Calculated properties

Crystal, Space group, Method, net magnetization [Bohr magnetons per atom]
GdYbLuO4, Pmc21, r2SCAN, 0.00